Co2AgAl (space group P3m1)
functional: DFT-r2SCAN
energy of formation: 0.1 eV/atom

ZrSe2I2 (space group C2/m)
functional: r2SCAN+D3(BJ)
calculated smallest direct gap: 1.430 eV

Zr3Te2Se (space group Cmcm)
functional: DFT-PBEsol
volume: 22 Å³/atom

Ta4SrO11 (space group P6322), substitutional Sc impurity at the Ta site (site 1 of 2), 1 in 8
functional: MACE-MPA-0+D3(BJ) (machine-learned potential)
substitution energy: 2.5 eV

MoSi2-type AlAu2(100) surface, 8.3 Å film
functional: r2SCAN+SOC
work function: 4.6 eV

Ba3Al2O6 (space group I4/mmm)
functional: MACE-MPA-0 (machine-learned potential)
volume: 15 Å³/atom

ScTi2Fe3 (space group P4/mmm)
functional: DFT-PBEsol
bulk modulus: 177 GPa

NiCoSi4 (space group Pmmn), substitutional Fe impurity at the Co site, 1 in 4
functional: DFT-r2SCAN
substitution energy: 0.7 eV

beta-Nb2C (space group P-31m)
functional: DFT (LDA)
density of states within about 0.4 eV of the Fermi level: 0.513 states/eV per atom

MgI2 (magnesium diiodide) (space group R-3m), atomically thin sheet, 3 layers
functional: MS1
electron affinity: 2.4 eV

Sn3PbTe3Se (space group Amm2)
functional: PET-OMAD-S (machine-learned potential)
volume: 30 Å³/atom

MnAgLi2Cl6 (space group P1), substitutional Se impurity at the Cl site (site 5 of 6), 5.56% Se
functional: DFT-r2SCAN
remark: doubtful
lattice constant a: 6.297 Å
lattice constant b: 6.367 Å
lattice constant c: 6.840 Å
mean distance from the doped site to its 4 nearest neighbours: 2.635 Å
change in volume per atom: 0.452 %

BiPb2ScO6(010) surface (space group P21/c), 5.8 Å film
functional: HISS+SOC
calculated smallest direct gap: 3.417 eV

Zn3La2Ca (space group P4/mmm), substitutional Ag impurity at the Zn site (next to 4 Ca and 4 La), 1 in 12
functional: DFT-PBEsol
density of states within about 0.4 eV of the Fermi level: 0.810 states/eV per atom

AlFrPo2 (space group C2/c)
functional: PET-MAD-S 1.6 (machine-learned potential)
remark: doubtful: it relaxed to a cell whose proportions differ from the given one's by over 8%
lowest optical phonon at the zone centre (negative if imaginary): 26.92 cm⁻¹

Ti2Se3 (space group P21/m)
functional: DFT-PBEsol
energy of formation: -1.2 eV/atom

Au3Pd7 (space group C2/m)
functional: EAM (force field)
remark: without LO-TO splitting
top optical phonon: 186 cm-1

CrSbS3 (chromium antimony trisulfide) (space group Pnma), substitutional P impurity at the S site (next to 2 Cr and 1 Sb), 1 in 24
functional: r2SCAN+rVV10
remark: doubtful: it includes the strain energy of another functional's geometry
substitution energy: 2.0 eV

Zn2Au2LaBa (space group P-3m1), substitutional Al impurity at the Zn site, 1 in 8
functional: DFT-r2SCAN
lattice constant a: 4.627 Å
lattice constant c: 8.362 Å
mean distance from the doped site to its 3 nearest neighbours: 2.614 Å
change in volume per atom: 0.460 %

HfBaAs2(11-20) surface (space group R-3m), 8.0 Å film
functional: HISS+SOC
calculated band gap: 0.9 eV

Al4Pd3Y2Mg (space group P-4m2), neutral Pd monovacancy (8-fold site), 40-atom cell, from the pure elements
functional: SOGGA11
remark: doubtful: it includes the strain energy of another functional's geometry
defect formation energy: 2.3 eV

TaNb2Ge6 (space group C222), (001) surface, 20.2 Å film
functional: DFT-HSE06
density of states within about 0.2 eV of the Fermi level: 0.427 states/eV per atom

AlIn3P3As (space group R3m), substitutional Ge impurity at the As site (next to 4 In), 1 in 6
functional: r2SCAN+D3(BJ)
substitution energy: 1.5 eV

PdCeSb (space group P63/mmc), substitutional Ag impurity at the Pd site, 12.5% Ag
functional: DFT-PBEsol
lattice constant a: 4.574 Å
lattice constant c: 7.761 Å
mean distance from the doped site to its 3 nearest neighbours: 2.674 Å
change in volume per atom: 0.603 %